BaCoGe [P4/nmm, No. 129], (101) surface plane, 14.8 Å thin film / DFT (PBEsol) / density of states within about 0.2 eV of the Fermi level: 0.863 states/eV per atom / spin polarisation near the Fermi level: -1.95 % / largest spin moment on one atom: 0.044 μB
NbIr5Ga4 [P4/mmm, No. 123], (110) surface plane, 4.2 Å thin film / DFT (PBEsol) / surface energy: 2.2 J/m2
Sr2MnNi3Ge4 [C222, No. 21], Zn substitutional on Ni (Zn_Ni) (5-fold site), substituted fraction x = 1/9 / optPBE-vdW (remark: doubtful: it includes the strain energy of another functional's geometry) / substitution energy: 0.4 eV
Ba5Ca [P-62m, No. 189] / OFR2 (remark: doubtful: it includes the strain energy of another functional's geometry) / formation energy: 0.0 eV/atom